At the optPBE-vdW level, a V(Bi)^0 center (site 2 of 5) in Bi10Te3 in R-3m, no. 166 (52-atom cell, Bi-rich) (remark: doubtful: it includes the strain energy of another functional's geometry) shows a defect formation energy of 1.16 eV.
According to PET-OMat-S (machine-learned potential), a neutral Ru-on-Ta antisite in TiTaRu6 in P4/mmm (32-atom cell, from the pure elements) has a defect formation energy of 0.93 eV.
At the SevenNet-0 (machine-learned potential) level, a neutral Fe-on-P antisite (9-fold site) in ZrFe6P4 in P-6m2 (33-atom cell, from the pure elements) shows a defect formation energy of 2.36 eV.
At the PET-OMAD-S (machine-learned potential) level, a neutral H interstitial in NiAuTe4 in P2/m (24-atom cell, from the pure elements) shows a defect formation energy of 0.50 eV.
According to r2SCAN, a neutral O vacancy (site 1 of 4) in UPb2TeO8 in P21/c (24-atom cell, from the pure elements) has a defect formation energy of 3.25 eV.
At the HSE06 level, a V(Co)^0 center (next to 2 Ag, 4 Co and 6 Cu) in Co3Ag2Cu3 in Cm, no. 8 (24-atom cell, from the pure elements) (remark: doubtful: it includes the strain energy of another functional's geometry) shows a defect formation energy of 0.05 eV.
According to SCAN, a C(Si)^0 center (site 5 of 5) in Si5C3 in P3m1, no. 156 (32-atom cell, Si-rich) (remark: doubtful: it includes the strain energy of another functional's geometry) has a defect formation energy of 3.86 eV.
According to LDA, a neutral Ti interstitial in TiSnPtS6 in Cm (27-atom cell, from the pure elements) (remark: doubtful: it includes the strain energy of another functional's geometry) has a defect formation energy of -2.36 eV.
According to PBEsol, a V(Y)^0 center (next to 3 As, 2 Bi and 1 Se) in Y4BiAs2Se in P2/m, no. 10 (32-atom cell, from the pure elements) has a defect formation energy of 3.61 eV.
At the r2SCAN level, a Te(i)^0 center in CdHgZn2Te4 in Amm2, no. 38 (32-atom cell, from the pure elements) shows a defect formation energy of 2.14 eV.
At the MACE-MPA-0 (machine-learned potential) level, a H(i)^0 center in CdZn7S7Se in Pm, no. 6 (32-atom cell, from the pure elements) shows a defect formation energy of 0.98 eV.
At the r2SCAN level, a V(N)^0 center (site 6 of 8) in SnGe2Si3N8 in Pm, no. 6 (28-atom cell, from the pure elements) shows a defect formation energy of 3.42 eV.
At the r2SCAN+rVV10 level, a Ca(i)^0 center in Ca5P3H in P63/mcm, no. 193 (36-atom cell, from the pure elements) shows a defect formation energy of 3.17 eV.
At the HSE06 level, a V(F)^0 center (next to 1 Mn) in LaMnF5 in C2/c, no. 15 (28-atom cell, from the pure elements) (remark: not the ground state) shows a defect formation energy of 6.33 eV.
According to r2SCAN+SOC, a V(Zr)^0 center in Hf2ZrIrAu2Al3 in Amm2, no. 38 (36-atom cell, from the pure elements) (remark: doubtful: it includes the strain energy of another functional's geometry) has a defect formation energy of 3.81 eV.
At the PET-OMAD-S (machine-learned potential) level, an Al(As)^0 center (next to 4 Ga) in Ga3AlN2As2 in Pm, no. 6 (32-atom cell, from the pure elements) shows a defect formation energy of -1.16 eV.